First-principles data

Compound & Symmetry & Case & Functional & Remark & Result & experiment \\
\hline
Ba$_{6}$Ga$_{2}$O$_{8}$(O$_{2}$) & I4/m & - & DFT-r2SCAN & - & density 5.79 g/cm³; energy above competing phases 28 meV/atom; cohesive energy 5.10 eV/atom & - \\
Pd-Ag compound Pd$_{8}$Ag & I4/mmm & - & DFT-r2SCAN & - & bulk modulus 171 GPa & - \\
CNSF$_{5}$ & Pnma & - & r²SCAN+rVV10 & - & calculated least direct gap 6.41 eV & - \\
LaRh2Sn4 & Pnma & - & DFT-r2SCAN & - & formation energy -0.7 eV/atom & - \\
Ca$_{2}$Ni$_{6}$As$_{5}$ (calcium nickel arsenide) & I4/mmm & - & DFT-r2SCAN & - & calculated band gap 0.0 eV & - \\
Ag2BeSiTe4 & I-4 & - & DFT-r2SCAN & - & formation energy -0.2 eV/atom & - \\
Mg-Zr-Zn compound MgZr$_{3}$Zn$_{4}$ & I4/mmm & (100) surface plane & DFT-r2SCAN & on (100), next to Zr & barrier to splitting adsorbed H2O in r2SCAN 0.47 eV; transition-state energy for splitting H2O in r2SCAN -0.486 eV & - \\
ScTaN2 & P4/mmm & neutral N vacancy & DFT-r2SCAN & - & change of the net moment by a vacancy 0.00 μB & - \\
Ba$_{15}$Cu$_{8}$MnO$_{24}$ (barium copper manganese oxide) & P1 & - & r²SCAN+U & - & formation energy -2.2 eV/atom & - \\
LaY$_{7}$O$_{12}$ (lanthanum yttrium oxide) & C2/c & - & DFT-HSE06 & - & net magnetic moment 0.0 μB/atom & - \\
Ag$_{2}$ZnSiS$_{4}$ & Pc & - & an optimally tuned hybrid with spin-orbit coupling & - & calculated band gap 3.5 eV & band gap 3.28 eV (monoclinic, direct) \\
Ca-Zn-Ga compound Ca$_{2}$Zn$_{15}$Ga$_{2}$ & R$\bar{3}$m & (21$\bar{3}$1) surface plane & DFT-r2SCAN & - & surface energy 1.0 J/m2 & - \\
SmBi$_{2}$O$_{4}$Cl & P4/mmm & - & DFT-HSE06 & 4f levels left out & calculated band gap 2.3 eV & - \\
Si$_{2}$S & Cmcm & - & HSE06+D3 & - & formation energy -0.3 eV/atom & - \\
Cu$_{2}$GeSe$_{2}$S & Cmc2$_{1}$ & - & the study of doping limits (r²SCAN, against HSE06's band edges) & - & n-type doping limit below the conduction-band bottom 0.20 eV; p-type doping limit above the valence-band top -0.29 eV & - \\
B2 ScCd & - & - & DFT-r2SCAN & - & volume 22 Å³/atom & - \\